crystal, symmetry, system, theory, remark, result
Zn4SeTe3, "P3m1, no. 156", "neutral V_Zn (site 3 of 4), calculated in a cell of 32 atoms", WC, -, calculated widest gap near the Fermi level 0.623 eV; calculated gap between filled and empty levels 0.000 eV
MgHgCd6S4Se4, "Pm, no. 6", -, M06-HF, -, calculated band gap 6.38 eV
strontium dioxide (SrO2), "Cmcm, no. 63", "Lu_Sr, substituted fraction x = 1/12", r2SCAN, doubtful, lattice constant a 5.203 Å; lattice constant b 8.108 Å
Rb2ReI6, "Fm-3m, no. 225", "(111) face, film 13.0 angstroms in thickness", HSE12, not the ground state, calculated band gap 2.58 eV
Al3GaSbAs3, R3m, -, LDA, -, volume 23.8 Å³ per atom
V3Cr2Al2, "R-3m, no. 166", "(11-20) face, film 10.5 angstroms in thickness", r2SCAN, doubtful, mean distance to the nearest neighbour 2.518 Å; distance between the film's outermost nuclei 8.547 Å; shortest distance between two atoms 2.440 Å
La2Rh4AgSb3, P-4m2, "neutral La vacancy, 30-atom cell", HISS, -, density of states within about 0.4 eV of the Fermi level 0.424 states/eV per atom
wurtzite carborundum, -, "Li_Si, substituted fraction x = 1/36", PBEsol, "doubtful: the moment doesn't fit the electron count, so bands are partly filled on this k-mesh", net spin moment of the cell 1.222 μB; largest spin moment on one atom 0.270 μB
Ti4MoIr3, "I4/mmm, no. 139", "neutral V_Ir (site 1 of 2), calculated in a cell of 32 atoms", r2SCAN, -, mean outward shift of the defect site's first shell of neighbours -0.070 Å; largest shift of a host atom 0.070 Å
CoTi2S4, "C2/m, no. 12", -, PBEsol, -, formation energy -1.28 eV per atom
Ag2CdI4, I-42m, "(101) surface, 22.7 Å film", HSE06, -, electron affinity 3.66 eV
BiSF, -, free-standing 2D crystal, PBEsol, doubtful, ionization potential 7.04 eV
InGaAl2P4, "Pmm2, no. 25", "neutral In_Ga, calculated in a cell of 64 atoms", HSE06, -, calculated widest gap near the Fermi level 2.204 eV; calculated gap between filled and empty levels 2.204 eV
rutile iridium(IV) oxide, -, "Ru_Ir, substituted fraction x = 1/8", optB88-vdW, -, density of states within about 0.4 eV of the Fermi level 0.481 states/eV per atom
luzonite (Cu3AsS4), -, "Zn_As, substituted fraction x = 1/5", PBEsol, -, substitution energy -0.97 eV
SrGe2As2, -, free-standing 2D crystal, HSEsol, -, calculated widest gap near the Fermi level 1.165 eV; calculated gap between filled and empty levels 1.165 eV
scheelite lanthanum orthoniobate, -, "(101) face, film 14.6 angstroms in thickness", HSE06, -, electron affinity 0.88 eV
B4PN3, "Imm2, no. 44", -, r²SCAN+rVV10, -, hole mass (harmonic mean over directions) 0.788 m_e
K2SrThSe4, "P2/m, no. 10", "As_Se (next to 3 K, 2 Sr and 1 Th), substituted fraction x = 1/16", HSE06, doubtful, calculated widest gap near the Fermi level 1.134 eV
MgHfPt2Bi2, Fdd2, "Nb substituting for Hf, 1 in 4", r2SCAN, -, substitution energy 1.73 eV
Mg2YSnN, P4/mmm, "neutral Sn-on-Mg antisite, 30-atom cell", r2SCAN, -, mean outward shift of the defect site's first shell of neighbours 0.197 Å; largest shift of a host atom 0.197 Å
ScHCl, "R-3m, no. 166", "free-standing 2D crystal, N = 3 layers", N12, -, work function 3.83 eV
MoGaO4, "I41md, no. 109", "(110) face, film 6.9 angstroms in thickness", r2SCAN, -, net magnetic moment 0.17 μB per atom
CaPt4P2, P42/mnm, "neutral Pt vacancy, 28-atom cell, from the pure elements", HSE06, doubtful: it includes the strain energy of another functional's geometry, formation energy 0.77 eV
YbAg2Si2, "I4/mmm, no. 139", "(100) face, film 4.1 angstroms in thickness", HISS, doubtful, density of states within about 0.2 eV of the Fermi level 0.540 states/eV per atom
Al2SiTe, "I-42d, no. 122", "(110) face, film 18.9 angstroms in thickness", HSE06, -, calculated band gap 1.14 eV
CsK2Au3Sb2, R-3m, -, SCAN0, -, calculated widest gap near the Fermi level 2.324 eV; calculated gap between filled and empty levels 2.324 eV
CrPt, "P4/mmm, no. 123", "(101) face, film 8.7 angstroms in thickness", PBEsol, not the ground state; doubtful, density of states within about 0.2 eV of the Fermi level 1.123 states/eV per atom
VAu, "P21/m, no. 11", "(100) face, film 10.9 angstroms in thickness", HSE06, doubtful: it includes the strain energy of another functional's geometry, surface energy 1.35 J/m²
MgLa2Au3Ga4, P-4m2, "neutral La vacancy, 30-atom cell", SOGGA, -, density of states within about 0.4 eV of the Fermi level 0.533 states/eV per atom
magnesium chromite (MgCr2O4), "I41/amd, no. 141", "Ni_Cr, substituted fraction x = 1/8", revTPSS, doubtful: it includes the strain energy of another functional's geometry, substitution energy 3.29 eV
magnesium metasilicate ilmenite, -, "Y_Mg, substituted fraction x = 1/8", r2SCAN, "doubtful: the run may have ended in a false, metastable or unconverged electronic or spin state", calculated gap between filled and empty levels 0.000 eV